DFT results

single Sb atom on freestanding 1T-ZrS$_{2}$ monolayer with one S vacancy in the top S layer, relaxed adsorption geometry, approach from above by r²SCAN+rVV10 (remark: this method missed its lab check) => Δz from the sheet mid-plane (positive upward) 2.04 angstrom
w-AlN, nitrogen self-interstitial, charge +1, spin 1, about Cs symmetry, nucleus: N with 4 Al at 1.84 to 1.91 Å, 2.78 Å from the atom with the most spin, mean of 6 alike by DD-PBE0 on HSE06 geometries => ¹⁴N isotropic hyperfine coupling constant 2.71 MHz, axial part b of the ¹⁴N hyperfine interaction (A∥ = a$_{iso}$ + 2b) 0.88 MHz, ¹⁴N nuclear quadrupole coupling constant -0.41 MHz, Voronoi atomic spin population ρ 0.029 electrons
InGaZnO$_{4}$ in the amorphous state, H atom (neighbours Ga at 1.63 Å (which has 3 O), Zn at 1.83 Å (4 O); nearest O at 2.58 and 2.66 Å) at an O vacancy holding two H (charge +2; as one H on metal and a hydroxyl; the missing O was bonded to 1 In, 1 Ga and 1 Zn; nearest metals Zn at 1.9 Å, Ga at 2.0 Å, In at 2.5 Å, Ga at 2.7 Å and Ga at 3.1 Å) by HSE06 on r²SCAN geometries (remark: such values missed their lab check, which had only other elements; a learned potential made the glass) => quadrupolar coupling C_Q(²H) 0.056 MHz, EFG asymmetry parameter η 0.55
gas-phase dissociative ionization e⁻ + AlMe(NCO) → Al(NCO) + CH3⁺ + 2 e⁻ by PBE0-D3(BJ)//ωB97X-D3(BJ) (remark: not checked against measurements) => reaction threshold energy from thermochemistry at 0 K 11.62 eV
α-cristobalite SiO$_{2}$(101) surface with 4.9 single silanol groups per nm², band of the O-H stretch of hydrogen-bonded OH bonded to Hf and Si (one mode per cell) at the reacting site after the step O-H* + HfCl4 → O-HfCl3* + HCl, 1.6 nm² per periodic cell by rev-vdW-DF2 (remark: such values missed their lab check in r2SCAN+rVV10; the product may have lower forms) => harmonic vibrational frequency 3392 cm-1
Si in Fd-3m, no. 227, V substituting for Si at the 90° Shockley partial, Burgers vector 1/6⟨112⟩, line along ⟨110⟩, glide plane (111), core structure: glide set, with the double-period reconstruction, one defect per 15.4 Å of line by r²SCAN (remark: this method missed its lab check) => dislocation binding energy of the defect with charge -1, positive if attractive 0.93 eV, dislocation binding energy of the defect with charge 0, positive if attractive 1.04 eV
amorphous HfO$_{2}$ with an unpassivated surface, ligand transfer O* + NbCl5 → O-NbCl4* + Cl*, which hands Cl to a top Hf atom (originally bonded to 5 O), 1.19 nm² slab cell by r²SCAN+rVV10 (remark: not checked against measurements; no saddle was found; one patch of a glass that a learned potential made; the barrier from the intact adsorbed state is unknown) => activation barrier relative to the initial state 0.00 eV
beta-Si$_{3}$N$_{4}$ in P6$_{3}$/m, no. 176, niobium substitutional on silicon, net magnetization 0 μB (q = +1), 1 μB (q = 0) by HISS => mass-weighted displacement ΔQ between charge states +1 and 0 1.20 amu^½ Å, maximum atomic displacement between charge states +1 and 0 0.09 angstrom
amorphous In-Ga-Zn oxide (In:Ga:Zn = 1:1:4), O atom (bonded to 2 In and 2 Zn; 3.02 Å from the defect) at interstitial H (charge +1; as a hydroxyl; nearest metals In at 2.5 Å, Zn at 2.5 Å, Zn at 2.5 Å, Zn at 2.7 Å and In at 2.8 Å) by HSE06 on r²SCAN geometries (remark: such values missed their lab check; a learned potential made the glass; includes a lasting rearrangement of the glass) => ¹⁷O quadrupolar coupling constant C_Q -2.71 MHz
the gas-phase dissociative ionization e⁻ + WI → W + I⁺ + 2 e⁻ by B2GP-PLYP-D3(BJ)//ωB97X-D3(BJ) (remark: not checked against measurements; includes a large, rough spin-orbit shift; a ground state's spin is unsure) => reaction threshold energy from thermochemistry at 0 K 13.38 eV
gas-phase reaction Zr(N(CH3)2)4 + HOSiH2OSiH2OH → Zr(OSiH2OSiH2OH)(N(CH3)2)3 + HN(CH3)2, second reactant: a molecular model of a pair of neighbouring silanols; surface modeled: silica by ωB97X-D3(BJ) => R_Zr–N (reacting bond in reactant 1) 2.05 angstrom, Mayer bond index for the Zr-N bond that reacts in the first reactant 0.90, first reactant's Hirshfeld charge on zirconium 0.67 e, H-O distance (shorter reacting bond in the second reactant) 0.96 Å, H-O Mayer bond order (shorter reacting bond in the second reactant) 0.94, H-O distance (longer reacting bond in the second reactant) 0.97 Å
BN in F-43m, no. 216, sodium substitutional on boron, q = +1, 3 unpaired spins by r²SCAN => off-center displacement of Na 0.04 angstrom
gas-phase dissociation SiH3(nBu) → SiH2(nBu) + H by CCSD(T)//ωB97X-D3(BJ) (remark: not checked against measurements) => bond dissociation energy at 0 K 3.95 eV
CuAl2 in I4/mcm, I trapped at a vacancy of Al, I next to 4 Cu and 11 Al by r²SCAN (remark: not checked against measurements; the small cell strains the interstitial, raising its energy) => E$_{b}$ of interstitial I to the vacancy (no ZPE, E$_{b}$ > 0 for attraction) 3.15 eV, E$_{bind}$(I_i–vacancy) incl. ZPE (attraction positive) 3.16 eV
H$_{2}$O/diamond(100)-2×1 (bare, symmetric dimers), adsorbed without dissociation, 0.99/nm² by ωB97M-V//r²SCAN+rVV10 (remark: the same calculation in r2SCAN+rVV10 missed its lab check; at best metastable, as a reacted form is lower in r2SCAN+rVV10) => energy of adsorption, negative when adsorption is favorable -0.30 eV
NiAl in Pm-3m, no. 221, randomly distributed O interstitials, concentration of 11.8 per 100 host sites, no thermal vibrations, isotropic average by r²SCAN + Kubo-Greenwood on PBEsol geometries (remark: not checked against measurements) => ρ$_{0}$ 129 uOhm cm, ratio of residual resistivity ρ$_{0}$ to defect content 11 μΩ cm per % of sites